Computed values

formula  case  functional  remark  result
Si(110):H (1 H per top Si)  etch step (*Si)(*SiH)SiCl2 → the surface without it + SiCl2(g) (SiCl2 leaving; once the site has reacted with 1 HCl), 1.25 nm² surface cell  transition-state theory on RPBE//r2SCAN+rVV10  r2SCAN+rVV10 missed its lab check on barriers  log10 of the rate constant of crossing the barrier in s⁻¹ (25 °C) -1.0; log10 of the rate constant of crossing the barrier in s⁻¹ (250 °C) 5.5; log10 of the rate constant of crossing the barrier in s⁻¹ (600 °C) 8.9
alpha-cristobalite SiO2 (101) surface, single silanol coverage 4.9 /nm²  reaction O-Hf(C5H5)(NMe2)2* + H2S → O-Hf(C5H5)(NMe2)(SH)* + HNMe2 (co-reactant's ligand exchange; following O-H* + HfCp(NMe2)3 → O-Hf(C5H5)(NMe2)2* + HNMe2; the grafted Hf is bonded to one O of the surface), 1.63 nm² surface cell  transition-state theory on ωB97M-V//r2SCAN+rVV10  r2SCAN+rVV10 missed its lab check on barriers; a lower path may exist  log10 of the rate constant of crossing the barrier in s⁻¹ (from the adsorbed state, 300 °C) 6.7; log10 of the rate constant of crossing the barrier in s⁻¹ (from the adsorbed state, 400 °C) 7.6
otherwise H-passivated Si(001)-2×1 surface  reaction SiH3Cl(g) → SiH3* + Cl* (dissociative adsorption) at the two atoms of one dimer (bare Ge and bare Ge), 2.36 nm² surface cell  transition-state theory on HSE06-D3(BJ)//r2SCAN+rVV10  r2SCAN+rVV10 missed its lab check on barriers  log10 of the rate constant of crossing the barrier in s⁻¹ (from the adsorbed state, 800 °C) 10.1; log10 of the rate constant of crossing the barrier in s⁻¹ (from the adsorbed state, 1000 °C) 10.3